With ωB97M-V/SMD//B3LYP-D4, we obtain for the first transition state in the aqueous cleavage of the Si-N bond of Si(NH2)2F-NHSiH3 (a cluster model of silicon nitride) by HF with H3PO4 (3 further explicit waters, etchant at 1 mol/L, its parts already together, associative path; at this point: Si-F forms) a Si-N WBO (bond to leaving group) of 0.87, an IAO atomic charge at the Si centre of 1.91 e, an IAO charge q(N) of the leaving atom of -1.21 e and a WBI(Si–F, forming) of 0.03. Calculations on the second intermediate along the H₃PO₄-mediated Si–N hydrolysis pathway of an aqueous Si(NHSiH₃)₂(NH₂)-NH₂ cluster representing Si3N4 (3 further explicit waters, etchant at 1 mol/L, associative path; at this point: adduct) with ωB97M-V/SMD//B3LYP-D4 yield a Si-N WBO (bond to leaving group) of 0.46, an IAO atomic charge at the Si centre of 1.74 e, an IAO charge q(N) of the leaving atom of -0.77 e and a Si–O Wiberg index for the newly created bond of 0.63. Calculations on the first intermediate in the aqueous cleavage of the Si-N bond of Si(NHSiH3)2F-NHSiH3 (a cluster model of silicon nitride) by two HF (3 further explicit waters, etchant at 1 mol/L, its parts already together, associative path; at this point: adduct) with ωB97M-V/SMD//B3LYP-D4 yield a Si-N WBO (bond to leaving group) of 0.79, an IAO atomic charge at the Si centre of 1.84 e and an IAO charge q(N) of the leaving atom of -1.18 e. With ωB97M-V/SMD//B3LYP-D4, we obtain for the first transition state in the aqueous cleavage of the Si-N bond of Si(OH)3-NHSiH3 (a cluster model of silicon nitride) by F⁻ with NH4⁺ (3 further explicit waters, etchant at 1 mol/L, its parts already together, associative path; at this point: Si-F forms) a Si-N WBO (bond to leaving group) of 0.72, an IAO atomic charge at the Si centre of 1.85 e, an IAO charge q(N) of the leaving atom of -1.18 e and a WBI(Si–F, forming) of 0.21. With ωB97M-V/SMD//B3LYP-D4, we obtain for Si(NH₂)F₂-N(SiH₃)₂(aq) (prior to attack on the bond marked by the dash) a Si-N WBO (bond to leaving group) of 0.79, an IAO atomic charge at the Si centre of 1.95 e, an IAO charge q(N) of the leaving atom of -1.35 e, a highest occupied molecular orbital (HOMO) energy of -10.214 eV and an energy of the lowest unoccupied molecular orbital (which may be diffuse) of 0.811 eV. With ωB97M-V/SMD//B3LYP-D4, we obtain for the third transition state in the aqueous cleavage of the Si-N bond of Si(NH2)3-N(SiH3)2 (a cluster model of silicon nitride) by water (helped by NH4⁺) (3 further explicit waters, etchant at 1 mol/L, associative path; at this point: Si-O forms) a Si-N WBO (bond to leaving group) of 0.65, an IAO atomic charge at the Si centre of 1.71 e, an IAO charge q(N) of the leaving atom of -1.33 e and a WBI(Si–O, forming) of 0.20. Calculations on the second intermediate in the aqueous cleavage of the Si-N bond of SiF3-N(SiH3)2 (a cluster model of silicon nitride) by HF with HCl (3 further explicit waters, etchant at 1 mol/L, its parts already together, associative path; at this point: adduct) with ωB97M-V/SMD//B3LYP-D4 yield a Si-N WBO (bond to leaving group) of 0.47, an IAO atomic charge at the Si centre of 2.05 e and an IAO charge q(N) of the leaving atom of -1.11 e. With ωB97M-V/SMD//B3LYP-D4, we obtain for the first transition state in the aqueous cleavage of the Si-N bond of SiH(NH2)2-NHSiH3 (a cluster model of hydrogen-rich nitride or polysilazane) by HF2⁻ (3 further explicit waters, etchant at 1 mol/L, associative path; at this point: Si-F forms) a Si-N WBO (bond to leaving group) of 0.82, an IAO atomic charge at the Si centre of 1.52 e, an IAO charge q(N) of the leaving atom of -1.18 e and a WBI(Si–F, forming) of 0.12. Calculations on the fifth transition state in the aqueous cleavage of the Si-N bond of Si(NH2)2F-NHSiH3 (a cluster model of silicon nitride) by H3PO4 (4 further explicit waters, etchant at 1 mol/L, associative path; at this point: 2 H transfers) with ωB97M-V/SMD//B3LYP-D4 yield a Si-N WBO (bond to leaving group) of 0.56, an IAO atomic charge at the Si centre of 1.79 e and an IAO charge q(N) of the leaving atom of -1.05 e. Calculations on the second intermediate that forms as H₃PO₄ cleaves the Si–N bond of an aqueous Si(OH)₃-NHSiF₃ cluster representing silicon nitride (3 further explicit waters, etchant at 1 mol/L, associative path; at this point: adduct) with ωB97M-V/SMD//B3LYP-D4 yield a Si-N WBO (bond to leaving group) of 0.71, an IAO atomic charge at the Si centre of 1.85 e and an IAO charge q(N) of the leaving atom of -1.22 e. With ωB97M-V/SMD//B3LYP-D4, we obtain for the fourth intermediate in the aqueous cleavage of the Si-N bond of Si(NH2)2F-NHSiH3 (a cluster model of silicon nitride) by H2F3⁻ (3 further explicit waters, etchant at 1 mol/L, associative path; at this point: adduct) a Si-N WBO (bond to leaving group) of 0.66, an IAO atomic charge at the Si centre of 1.83 e, an IAO charge q(N) of the leaving atom of -1.19 e and a Si–O Wiberg index for the newly created bond of 0.62. Calculations on the second intermediate that forms as HF cleaves the Si–N bond of an aqueous Si(NH₂)F₂-NHSiH₃ cluster representing silicon nitride (3 further explicit waters, etchant at 1 mol/L, associative path; at this point: adduct) with ωB97M-V/SMD//B3LYP-D4 yield a Si-N WBO (bond to leaving group) of 0.67, an IAO atomic charge at the Si centre of 1.91 e, an IAO charge q(N) of the leaving atom of -1.21 e and a Si–O Wiberg index for the newly created bond of 0.40. With ωB97M-V/SMD//B3LYP-D4, we obtain for the second intermediate in the aqueous cleavage of the Si-N bond of Si(CH2SiH3)(OH)2-NHSiH3 (a cluster model of SiCN) by water (helped by H3PO4) (3 further explicit waters, etchant at 1 mol/L, associative path; at this point: adduct) a Si-N WBO (bond to leaving group) of 0.34, an IAO atomic charge at the Si centre of 1.74 e and an IAO charge q(N) of the leaving atom of -0.94 e. With ωB97M-V/SMD//B3LYP-D4, we obtain for the second intermediate in the aqueous cleavage of the Si-N bond of SiF3-NH2 (a cluster model of silicon nitride) by OH⁻ (3 further explicit waters, etchant at 1 mol/L, associative path; at this point: adduct) a Si-N WBO (bond to leaving group) of 0.75, an IAO atomic charge at the Si centre of 1.96 e, an IAO charge q(N) of the leaving atom of -1.02 e and a Si–O Wiberg index for the newly created bond of 0.68. With ωB97M-V/SMD//B3LYP-D4, we obtain for TS3 (Si–N bond cleavage by H₃PO₄, Si nitride model cluster Si(NH₂)(OH)₂-N(SiH₃)₂, aqueous phase) (3 further explicit waters, etchant at 1 mol/L, associative path; at this point: Si-N breaks) a Si-N WBO (bond to leaving group) of 0.19, an IAO atomic charge at the Si centre of 1.89 e and an IAO charge q(N) of the leaving atom of -1.14 e. Calculations on the transition state of the first step of aqueous silicon–nitrogen bond cleavage by HF in the silicon nitride model compound Si(NH₂)₃–NH₂ (3 further explicit waters, etchant at 1 mol/L, associative path; at this point: Si-F forms) with ωB97M-V/SMD//B3LYP-D4 yield a Si-N WBO (bond to leaving group) of 0.50, an IAO atomic charge at the Si centre of 1.75 e, an IAO charge q(N) of the leaving atom of -0.77 e and a WBI(Si–F, forming) of 0.17. Calculations on the intermediate in the aqueous cleavage of the Si-N bond of Si(NH2)3-NH2 (a cluster model of silicon nitride) by HF (3 further explicit waters, etchant at 1 mol/L, associative path; at this point: adduct) with ωB97M-V/SMD//B3LYP-D4 yield a Si-N WBO (bond to leaving group) of 0.39, an IAO atomic charge at the Si centre of 1.78 e, an IAO charge q(N) of the leaving atom of -0.77 e and a Si–F Wiberg index for the newly created bond of 0.49. Calculations on the first transition state in the aqueous cleavage of the Si-N bond of Si(NH2)3-N(CH3)SiH3 (a cluster model of SiCN) by acid hydrolysis with H3O⁺ (3 further explicit waters, etchant at 1 mol/L, associative path; at this point: Si-O forms) with ωB97M-V/SMD//B3LYP-D4 yield a Si-N WBO (bond to leaving group) of 0.77, an IAO atomic charge at the Si centre of 1.72 e, an IAO charge q(N) of the leaving atom of -1.02 e and a WBI(Si–O, forming) of 0.17. Calculations on the third intermediate in the aqueous cleavage of the Si-N bond of Si(NH2)3-NH2 (a cluster model of silicon nitride) by water (helped by NH3) (3 further explicit waters, etchant at 1 mol/L, associative path; at this point: adduct) with ωB97M-V/SMD//B3LYP-D4 yield a Si-N WBO (bond to leaving group) of 0.32, an IAO atomic charge at the Si centre of 1.73 e, an IAO charge q(N) of the leaving atom of -0.78 e and a Si–O Wiberg index for the newly created bond of 0.65. With ωB97M-V/SMD//B3LYP-D4, we obtain for the second transition state in the aqueous cleavage of the Si-N bond of Si(NH2)3-NHSiH3 (a cluster model of silicon nitride) by HF with H3O⁺ (3 further explicit waters, etchant at 1 mol/L, its parts already together, associative path; at this point: Si-O forms) a Si-N WBO (bond to leaving group) of 0.75, an IAO atomic charge at the Si centre of 1.80 e, an IAO charge q(N) of the leaving atom of -1.20 e and a WBI(Si–O, forming) of 0.12. Calculations on the fourth intermediate in the aqueous cleavage of the Si-N bond of Si(NH2)3-NH2 (a cluster model of silicon nitride) by water (helped by HF) (3 further explicit waters, etchant at 1 mol/L, associative path; at this point: adduct) with ωB97M-V/SMD//B3LYP-D4 yield a Si-N WBO (bond to leaving group) of 0.69, an IAO atomic charge at the Si centre of 1.73 e, an IAO charge q(N) of the leaving atom of -0.99 e and a Si–O Wiberg index for the newly created bond of 0.58. With ωB97M-V/SMD//B3LYP-D4, we obtain for the fifth transition state in the aqueous cleavage of the Si-N bond of SiF3-N(SiH3)2 (a cluster model of silicon nitride) by water (helped by F⁻) (3 further explicit waters, etchant at 1 mol/L, associative path; at this point: H transfer) a Si-N WBO (bond to leaving group) of 0.58, an IAO atomic charge at the Si centre of 1.96 e and an IAO charge q(N) of the leaving atom of -1.22 e. Calculations on the first intermediate in the aqueous cleavage of the Si-N bond of Si(NH2)3-NH2 (a cluster model of silicon nitride) by HF with acetic acid (3 further explicit waters, etchant at 1 mol/L, its parts already together, associative path; at this point: adduct) with ωB97M-V/SMD//B3LYP-D4 yield a Si-N WBO (bond to leaving group) of 0.41, an IAO atomic charge at the Si centre of 1.78 e, an IAO charge q(N) of the leaving atom of -0.78 e and a Si–F Wiberg index for the newly created bond of 0.49. With ωB97M-V/SMD//B3LYP-D4, we obtain for the third intermediate in the aqueous cleavage of the Si-N bond of Si(NH2)2F-NHSiH3 (a cluster model of silicon nitride) by H3PO4 (6 further explicit waters, etchant at 1 mol/L, associative path; at this point: adduct) a Si-N WBO (bond to leaving group) of 0.70, an IAO atomic charge at the Si centre of 1.78 e and an IAO charge q(N) of the leaving atom of -1.18 e.